Calculations on the (110) surface of MnRhTe (space group F-43m) (4.3 Å film) with PBEsol yield a γ_surf of 1.1 J/m2.
With BEEF-vdW, we obtain for a neutral missing tantalum atom (V_Ta) (site 1 of 3) in monoclinic Hf3Ta4NbC8 (space group P2/m) (32-atom supercell, elemental reference states) (remark: doubtful: it includes the strain energy of another functional's geometry) an E_f of 5.6 eV.
Calculations on trigonal La3Pd6Zn2Al (space group P-3m1) with PBEsol yield a near-Fermi-level density of states (DOS, window half-width ≈ 0.4 eV) of 0.504 states/eV per atom, an elastic stiffness c11 of 136.4 GPa, an elastic stiffness c12 of 74.72 GPa, an elastic stiffness c13 of 50.89 GPa, an elastic stiffness c33 of 122.1 GPa and an elastic stiffness c44 of -1.95 GPa.
With PBEsol, we obtain for a neutral palladium-on-phosphorus antisite (Pd_P) in triclinic MgPd3P (space group P-1) (30 atoms per supercell) a near-Fermi-level density of states (DOS, window half-width ≈ 0.4 eV) of 0.410 states/eV per atom.
With PBEsol, we obtain for Sc2Fe3RuC2P2 (space group Cm) an average volume per atom of 12 Å³/atom.
With r2SCAN+SOC, we obtain for the tetragonal LaYAgAl(110) surface (space group P4mm) (7.6 Å thin film) a near-Fermi-level density of states (DOS, window half-width ≈ 0.2 eV) of 0.866 states/eV per atom.
With r2SCAN+SOC, we obtain for a neutral titanium-on-hafnium antisite (Ti_Hf) (site 2 of 3) in trigonal Hf5TiC2N4 (space group P-3m1) (36 atoms per supercell) a near-Fermi-level density of states (DOS, window half-width ≈ 0.4 eV) of 0.271 states/eV per atom.
With HSE06, we obtain for a gold-for-cobalt substitution (Au_Co) in rhombohedral BaLa2Co (space group R3m) (sublattice concentration 1/7) a ΔE_sub of -1.8 eV.
Calculations on a neutral missing hydrogen atom (V_H) in rhombohedral Rb3PoH (space group R-3m) (35 atoms per supercell) with r2SCAN yield a mean outward displacement of first-shell atoms from the defect site of 0.065 Å and a largest host-atom relaxation distance of 0.065 Å.
With PBEsol, we obtain for a silver-for-tin substitution (Ag_Sn) (site 1 of 2) in trigonal MgPbSnS3 (space group P3m1) (sublattice concentration 1/8) a near-Fermi-level density of states (DOS, window half-width ≈ 0.4 eV) of 0.168 states/eV per atom.
With LDA, we obtain for the (110) surface of CrAs2 (space group C2/m) (8.8 Å film) (remark: doubtful: it includes the strain energy of another functional's geometry) a γ_surf of 1.4 J/m2.
Calculations on orthorhombic Sc2Cu2Al2InSn (space group Cmmm) with MACE-MPA-0 (machine-learned potential) yield a ΔE_mix vs. Pmmm ScCuAlSn and Pmmm ScCuAlIn of -1.207 meV atom⁻¹.
Calculations on As substituting for S (site 4 of 7) in NbW3S7Se (space group Cm) (1 in 14) with r2SCAN yield a near-Fermi-level density of states (DOS, window half-width ≈ 0.4 eV) of 0.280 states/eV per atom.
With HSE06, we obtain for the orthorhombic Mg2CdS2Se(100) surface (space group Cmc2_1) (6.2 Å thin film) a conduction band minimum below the vacuum level of 3.0 eV.
With PBEsol, we obtain for tetragonal Ru2IrSi3 (space group P4/mmm) (remark: without LO-TO splitting) a highest Γ-point phonon frequency of 435 1/cm.
Calculations on a neutral missing niobium atom (V_Nb) (8-fold site) in hexagonal Nb5Ge3 (space group P6_3/mcm) (32 atoms per supercell) with HSE06 yield a near-Fermi-level density of states (DOS, window half-width ≈ 0.4 eV) of 0.482 states/eV per atom.
With PBEsol, we obtain for a (0001) film of Ti4Al3 (about 11 Å thick, with In for the outermost Al) a magnetic moment of 0.1 μB/atom.
Calculations on the neutral oxygen interstitial (O_i) in orthorhombic Y3Sc2In2N7 (space group Imm2) (28-atom supercell, elemental reference states) with MACE-MPA-0+D3(BJ) (machine-learned potential) yield an E_f of -0.2 eV.
Calculations on the orthorhombic TiRuSi(100) surface (space group Pnma) (12.1 Å thin film) with r2SCAN yield an average nearest-neighbor distance ⟨dNN⟩ of 2.443 Å, a film thickness (nucleus to nucleus) of 12.16 Å and a minimum atomic pair distance r_min of 2.340 Å.
With r2SCAN, we obtain for Fe substituting for Sn (next to 3 S, 2 Se and 1 Te) in Sn4S3Se2Te3 (space group Cm) (1 in 8) a ΔE_sub of 0.5 eV.
Calculations on the neutral nitrogen interstitial (N_i) in rhombohedral Zr6CO (space group R32) (32-atom supercell, elemental reference states) with r2SCAN yield an E_f of -3.7 eV.
Calculations on Be substituting for Sn in ilmenite CdSnO3 (space group R-3) (1 in 8) with optB86b-vdW (remark: doubtful: it includes the strain energy of another functional's geometry) yield a ΔE_sub of 3.0 eV.
With SG4, we obtain for C substituting for N (site 6 of 8) in Ga7AlN8 (space group P3m1) (4.17% C) a calculated E_LUMO − E_HOMO of 0.000 eV.
Calculations on orthorhombic Al2GeO5 (space group Cmcm) with r2SCAN yield a CBM effective mass of 0.46 m0.